* baddeleyite (zirconium(IV) oxide), (001) slab, 8.0 Å film: HSE06@PBE electron affinity χ 2.5 eV [measured: ZrO2 (phase not stated): electron affinity = 2.5 eV]
* In5As2Sb3 (R3m), (11-20) slab, 4.5 Å film: HSE06 electron affinity χ 3.5 eV
* Ge4H, 2D sheet, with F for the outermost H: LAK electron affinity χ 6.7 eV
* InBP2 (R3m), (11-20) surface, 5.4 Å film: optB88-vdW electron affinity χ 4.3 eV
* WSeTe, neutral Se vacancy in a sheet, 36-atom cell: PBEsol electron affinity χ 3.8 eV
* orthorhombic magnesium silicon nitride, (100) slab, 13.2 Å film: PBE electron affinity χ 2.3 eV
* CuPt-ordered Ga2PAs, (11-20) slab, 7.8 Å film: PBE0@PBE electron affinity χ 3.5 eV
* wurtzite AlP (P63mc), (10-10) surface, 6.7 Å film: PBE electron affinity χ 3.9 eV